First-principles data

Crystal, Symmetry, Method, "E_mix (ref. LuMn2Ge2 and LuNi2Ge2, both I4/mmm) [meV per atom]", νH, Longitudinal wave velocity of the polycrystalline aggregate [km/s], Transverse elastic wave velocity in the polycrystal [km/s], Debye temperature from elastic wave velocities [K]
Lu2Mn3NiGe4, C222, PBEsol, 25.66, 0.302, 4.788, 2.551, 340.2